Computed values

Compound, Symmetry, Case, Method, Remark, Surface energy [J m-2], expt.
SnGeSeTe, R3m, "(11-20) surface, 19.1 Å film", vdW-DF-C09, doubtful: it includes the strain energy of another functional's geometry, 0.56, -
Ca2P, No. 166, "(11-20) surface plane, 18.7 Å film", DFT-PBE, -, 0.64, -
ordered Ta0.5Nb0.5Ru, No. 123, "(110) surface plane, 8.7 Å film", PET-OMat-S (machine-learned potential), -, 2.31, -
GeSi2C2Sn, I-4m2, "(100) surface, 5.2 Å film", DFT-r2SCAN, -, 1.56, -
ordered Sc0.5Al0.5N, No. 156, "(11-20) surface plane, 5.0 Å film", DFT-PBEsol, doubtful: it includes the strain energy of another functional's geometry, 1.70, -
NbTiO4, No. 119, "(100) surface plane, 3.9 Å film", DFT-PBEsol, -, 0.61, -
CuNi, No. 187, "(11-20) surface plane, 8.6 Å film", DFT-r2SCAN, doubtful: it includes the strain energy of another functional's geometry, 2.15, -
ordered Zr0.5Ti0.5O2, No. 13, "(001) surface plane, 7.6 Å film", SevenNet-0 (machine-learned potential), -, 0.94, -
HgK2O2, No. 139, "(100) surface plane, 3.9 Å film", MACE-MPA-0+D3(BJ) (machine-learned potential), -, 0.47, -
BeLiP, No. 129, "(100) surface plane, 3.6 Å film", PBE+D3(BJ), doubtful: it includes the strain energy of another functional's geometry, 1.01, -
ordered Ga0.5Al0.5N, No. 156, "(11-20) surface plane, 7.8 Å film", DFT (LDA), -, 2.34, -
ordered Cd0.5Hg0.5Te, No. 31, "(100) surface plane, 6.9 Å film", TPSS, doubtful: it includes the strain energy of another functional's geometry, 0.11, -
Zn2Hg2S3Se, No. 156, "(11-20) surface plane, 4.1 Å film", PET-MAD-S 1.6 (machine-learned potential), -, 0.25, -
vanadium dioxide(R), -, "(100) surface plane, 11.3 Å film", PET-OMat-S (machine-learned potential), -, 1.03, -
MnCoSi, Pnma, "(100) surface, 8.4 Å film", DFT (LDA), doubtful: it includes the strain energy of another functional's geometry, 2.83, -
rutile TiO2, P42/mnm, "(100) surface, 9.2 Å film", DFT-PBEsol, -, 0.83, "TiO2 (rutile, P42/mnm): mean surface energy 2.2 J/m² (anhydrous surface)"
Hf3CN2, No. 164, "(10-10) surface plane, 11.2 Å film", PET-OMAD-S (machine-learned potential), -, 3.02, -
ordered Mg0.5Zn0.5O, No. 65, "(010) surface plane, 15.4 Å film", rigid-ion Morse (force field), -, 2.92, -
L10 GaMn, -, "(110) surface plane, 7.7 Å film", DFT-PBE, -, 1.44, -
chalcopyrite CuInSe2, I-42d, "(110) surface, 6.2 Å film", DFT-PBE, -, 0.30, -
rock-salt InN, Fm-3m, "(001) surface, 9.3 Å film", DFT-PBE, doubtful: it includes the strain energy of another functional's geometry, 0.68, -
WC-type niobium nitride, No. 187, "(11-20) surface plane, 10.2 Å film", MACE-MPA-0 (machine-learned potential), -, 2.39, -
AlGaNP, No. 156, "(11-20) surface plane, 3.5 Å film", DFT (LDA), doubtful: it includes the strain energy of another functional's geometry, 0.48, -
W2Ta, No. 69, "(001) surface plane, 20.3 Å film", DFT-PBE, doubtful: it includes the strain energy of another functional's geometry, 3.14, -